Mg3 Rh1 Y1 (P2_1/m), (10-1)-oriented surface by DFT (r2SCAN) → work function 3.3 eV
Al1 Ru4 Si3 (P4/mmm), (110)-oriented surface by DFT (r2SCAN) → work function 4.9 eV
Y2Te3S2 (Cmcm), (110) surface by DFT (r2SCAN) → work function 5.2 eV
Al1 Sb2 Ta5 (I4/mcm), (101)-oriented surface by r2SCAN+rVV10 → work function 4.4 eV
NaPt2Be2 (I4/mmm), (001) surface by DFT-LDA → work function 2.5 eV
Be1 Ni3 Si4 (R-3m), (10-14)-oriented surface, no spin by DFT (r2SCAN) → work function 4.9 eV
Ta6O (P-1), (111) surface by DFT (r2SCAN) → work function 4.5 eV
Mo1 W5 (Cmmm), (331)-oriented surface by r2SCAN+rVV10 → work function 4.3 eV
In1 Rh2 Sc1 (P6_3/mmc), (10-12)-oriented surface by DFT (r2SCAN) → work function 4.2 eV
Ba3PbO (P63/mmc), (20-21) surface by DFT (r2SCAN) → work function 2.4 eV
ordered Ta0.75Nb0.25N (P-6m2), (11-20)-oriented surface by DFT (r2SCAN) → work function 4.7 eV
Al1 H1 Sc3 (Pm-3m), (111)-oriented surface by DFT (r2SCAN) → work function 3.8 eV
Bi1 Ga1 Se2 (R-3m), (01-12)-oriented surface by r2SCAN+rVV10 → work function 4.8 eV
Mo2 Tc1 W1 (Fm-3m), (311)-oriented surface by DFT (r2SCAN) → work function 4.1 eV
Hf2 Pt6 Ta1 (Cmcm), (110)-oriented surface by DFT (r2SCAN) → work function 4.5 eV
Nb2 Ta13 (P4_2/mnm), (201)-oriented surface by DFT (PBEsol) → work function 4.0 eV